Crystal & Symmetry & Theory & Remark & Energy relative to the I41/amd structure [meV/atom] \\
\hline
copper thiochromite (CuCr2S4) & C2/m & DFT-LDA & not the ground state; doubtful: it includes the strain energy of another functional's geometry & 14.28 \\